We ran GFN1-xTB (tight binding) on TiS2 (P-3m1) (remark: doubtful: it relaxed to a cell whose proportions differ from the given one's by over 8%) and found that its D(E) averaged from about 0.2 eV below to about 0.2 eV above E_F is 0.349 states/eV per atom and its average Fermi velocity is 0.997 10⁵ m/s.

We ran DFT-LDA on trigonal In2GaSeS3 (#156) (+1.5% [11-20] uniaxial strain) and found that its D(E) averaged from about 0.2 eV below to about 0.2 eV above E_F is 0.414 states/eV per atom.

When hexagonal RuAsBr (#187) is calculated with DFT (PBE), the D(E) averaged from about 0.2 eV below to about 0.2 eV above E_F is 1.467 states/eV per atom and the maximum site-projected spin moment is 0.000 Bohr magnetons.

We ran DFT-LDA on orthorhombic ScB3N4 (#44) (at 3 gigapascals) and found that its D(E) averaged from about 0.2 eV below to about 0.2 eV above E_F is 0.206 states/eV per atom.

We ran revPBE on orthorhombic WMoIrPt (#25) and found that its D(E) averaged from about 0.2 eV below to about 0.2 eV above E_F is 0.514 states/eV per atom and its average Fermi velocity is 5.299 10⁵ m/s.

We ran r2SCAN meta-GGA on NiIrCl6 (C2) and found that its D(E) averaged from about 0.2 eV below to about 0.2 eV above E_F is 0.585 states/eV per atom, its spin polarisation of the electronic states near the Fermi level is 91.47 % and its maximum site-projected spin moment is 1.439 Bohr magnetons.

When orthorhombic Fe3NiB2 (#42) (+2% (001) biaxial strain, out-of-plane dimension fixed) is calculated with DFT-LDA, the D(E) averaged from about 0.2 eV below to about 0.2 eV above E_F is 1.006 states/eV per atom, the spin polarisation of the electronic states near the Fermi level is -23.86 %, the maximum site-projected spin moment is 1.736 Bohr magnetons, the E_strain is 11.16 meV/atom and the mean in-plane stress σ_∥ (positive = tensile) is 10.31 GPa.

We ran DFT (PBEsol) on cubic LiZn2Pt (#225) and found that its D(E) averaged from about 0.2 eV below to about 0.2 eV above E_F is 0.302 states/eV per atom and its average Fermi velocity is 10.14 10⁵ m/s.

When Ti3Co3Ge2Si (P-6) (-2% biaxial strain in the (0001) plane) is calculated with DFT (PBEsol), the D(E) averaged from about 0.2 eV below to about 0.2 eV above E_F is 0.687 states/eV per atom, the E_strain is 9.678 meV/atom and the mean in-plane stress σ_∥ (positive = tensile) is -6.181 GPa.

When Mo4GaCP2 (P-3m1) is calculated with DFT-LDA, the D(E) averaged from about 0.2 eV below to about 0.2 eV above E_F is 0.674 states/eV per atom.

When trigonal HfMoN2 (#156) (using the TiMoN2 cell parameters) is calculated with RPBE+SOC, the D(E) averaged from about 0.2 eV below to about 0.2 eV above E_F is 0.363 states/eV per atom and the average Fermi velocity is 2.423 10⁵ m/s.

We ran DFT (PBEsol) on NdRh3C (Pm-3m) (+1.5% biaxial strain in the (001) plane, other dimensions held) (remark: doubtful) and found that its D(E) averaged from about 0.2 eV below to about 0.2 eV above E_F is 0.173 states/eV per atom.

We ran r2SCAN+rVV10 on cubic Rh2CdSn (#225) and found that its D(E) averaged from about 0.2 eV below to about 0.2 eV above E_F is 0.569 states/eV per atom and its average Fermi velocity is 3.990 10⁵ m/s.

We ran DFT-LDA on MoP (I41md) and found that its D(E) averaged from about 0.2 eV below to about 0.2 eV above E_F is 0.583 states/eV per atom and its average Fermi velocity is 4.053 10⁵ m/s.

When tetragonal HfZrN2 (#123) (at 6 gigapascals) is calculated with DFT (PBE), the D(E) averaged from about 0.2 eV below to about 0.2 eV above E_F is 0.301 states/eV per atom and the average Fermi velocity is 10.28 10⁵ m/s.

When trigonal TiNbS3Te (#156) (using the TiReS3Te cell parameters) is calculated with PBE+D3(BJ), the D(E) averaged from about 0.2 eV below to about 0.2 eV above E_F is 0.770 states/eV per atom.